## Hf4GaSnN2 (space group P-6m2, No. 187), Zr-for-Hf substitution (site 2 of 2), substitution level 1/16
DFT-HSE06 results
remark: doubtful
density of states within about 0.4 eV of the Fermi energy: 0.289 states/eV per atom

## Mg4PdZn2 (space group R-3m)
DFT (LDA) results
density of states within about 0.4 eV of the Fermi energy: 0.333 states/eV per atom

## Ti2S3 (space group P-31c), neutral Ti interstitial, 40-atom cell
DFT-r2SCAN results
density of states within about 0.4 eV of the Fermi energy: 0.686 states/eV per atom

## ordered Sn0.5Ge0.5InP2 (space group Fmm2, No. 42), neutral P vacancy (site 1 of 2), 32-atom supercell
r2SCAN+D3(BJ)-ATM results
density of states within about 0.4 eV of the Fermi energy: 0.136 states/eV per atom

## ordered Ta0.5Nb0.5NiSi2 (space group P4mm, No. 99)
DFT-HSE06 results
density of states within about 0.4 eV of the Fermi energy: 0.253 states/eV per atom
spin polarization near E_F: -29.64 %
maximum local spin moment: 0.541 μB

## BaGaGe (space group P63/mmc, No. 194)
DFT-PBEsol results
density of states within about 0.4 eV of the Fermi energy: 0.468 states/eV per atom

## VAu6Cu (space group Pmmm, No. 47), neutral vanadium antisite on the Cu site, 32-atom supercell
DFT-HSE06 results
density of states within about 0.4 eV of the Fermi energy: 0.342 states/eV per atom
spin polarization near E_F: 2.74 %
net spin magnetization integrated over the cell: 3.059 μB
maximum local spin moment: 2.663 μB

## SrNiCu2 (space group R3m, No. 160), neutral C interstitial, 32-atom supercell
DFT-HSE06 results
density of states within about 0.4 eV of the Fermi energy: 0.367 states/eV per atom

## Ti2Si3 (space group P63/mmc, No. 194), W-for-Ti substitution, substitution level 1/16
DFT-r2SCAN results
density of states within about 0.4 eV of the Fermi energy: 0.518 states/eV per atom

## CaCu5-type LaNi5 (space group P6/mmm, No. 191), Zn-for-Ni substitution (6-fold site), 10% Zn-doped
DFT (LDA) results
density of states within about 0.4 eV of the Fermi energy: 1.039 states/eV per atom
net spin magnetization integrated over the cell: 0.002 μB
maximum local spin moment: 0.001 μB
spin polarization near E_F: -6.59 %

## Pt5SbSi (space group P4/mmm, No. 123)
DFT-HSE06 results
density of states within about 0.4 eV of the Fermi energy: 0.334 states/eV per atom

## Sr2Ru3O8 (space group C2/m, No. 12)
AM05 results
density of states within about 0.4 eV of the Fermi energy: 0.790 states/eV per atom
spin polarization near E_F: -9.56 %
maximum local spin moment: 0.826 μB

## Nb6Zn7 (space group R-3m), Zr substituting for Nb (15-fold site), 1 in 24
DFT-HSE06 results
density of states within about 0.4 eV of the Fermi energy: 0.450 states/eV per atom

## ordered TiTa0.5Nb0.5RuAl5 (space group I4/mmm, No. 139)
DFT-r2SCAN results
density of states within about 0.4 eV of the Fermi energy: 0.606 states/eV per atom
ΔE_mix vs. P4/mmm TiTaRuAl5 and P4/mmm TiNbRuAl5: -0.213 meV per atom

## IrAl3 (space group P63/mmc, No. 194)
optB88-vdW results
density of states within about 0.4 eV of the Fermi energy: 0.219 states/eV per atom

## Y2Zn2In (space group P4/mbm), Lu substituting for Y, 1 in 12
DFT-PBEsol results
density of states within about 0.4 eV of the Fermi energy: 0.751 states/eV per atom

## Pd6AuSb2 (space group C2/m, No. 12), neutral Au vacancy, 36-atom supercell
DFT-PBEsol results
density of states within about 0.4 eV of the Fermi energy: 0.461 states/eV per atom

## Pd3AuSn2Sb6 (space group R-3, No. 148)
vdW-DF-cx results
density of states within about 0.4 eV of the Fermi energy: 0.445 states/eV per atom

## Hf4BC3 (space group Pm-3m, No. 221), F-for-B substitution, substitution level 1/4
DFT-PBEsol results
density of states within about 0.4 eV of the Fermi energy: 0.196 states/eV per atom

## Pd3PtNi4Ge2Ti2 (space group I4mm)
DFT (LDA) results
remark: doubtful: the average over energy may be far from the value at the Fermi level itself, and can even change the other way
density of states within about 0.4 eV of the Fermi energy: 0.520 states/eV per atom

## FeIr4 (space group C2/m), Zn substituting for Fe, 1 in 6
optPBE-vdW results
density of states within about 0.4 eV of the Fermi energy: 0.958 states/eV per atom
spin polarization near E_F: 0.64 %
net spin magnetization integrated over the cell: 2.773 μB
maximum local spin moment: 2.524 μB

## Mg2Ga (space group R32, No. 155)
DFT-HSE06 results
remark: doubtful
density of states within about 0.4 eV of the Fermi energy: 0.304 states/eV per atom

## NbMoS2Se2 (space group Pmm2, No. 25), neutral O interstitial, 24-atom supercell
r2SCAN+D3(BJ) results
density of states within about 0.4 eV of the Fermi energy: 0.412 states/eV per atom

## LaScGa6 (space group P4/mmm, No. 123), neutral Sc vacancy, 32-atom supercell
DFT-r2SCAN results
density of states within about 0.4 eV of the Fermi energy: 0.440 states/eV per atom